Simulation summary

## Ru(PF3)4 adsorbed on O-precovered Ru(0001) with 7.5 O atoms per nm², A = 1.59 nm²
rev-vdW-DF2 results
remark: an adsorbed state may be short-lived
total net Bader charge summed over the adsorbate atoms: -0.14 e
work-function difference between the surface with and without the adsorbate: -0.23 eV
highest harmonic wavenumber of the adsorbate: 880 1/cm